DFT results

BaCa3S4 [Cmmm], strained +3% in shear between [001] and [100] by PBEsol → static permittivity 14.3